Within MACE-MPA-0 (machine-learned potential), Ti₂NiCoO₆ [R3] (remark: without LO-TO splitting) is found to have a top zone-centre optical mode of 673 cm^-1.
Within PW91, BiTl₂Rb [Fm3̄m] (remark: without LO-TO splitting) is found to have a top zone-centre optical mode of 87 cm^-1.
Within PET-OMat-S (machine-learned potential), Ni₄HCl [P2/m] (remark: without LO-TO splitting) is found to have a top zone-centre optical mode of 839 cm^-1.
Within GGA-PBE, hafnium diselenide [P2₁/c] ((100) plane strained biaxially by -2%) (remark: without LO-TO splitting) is found to have a top zone-centre optical mode of 244 cm^-1.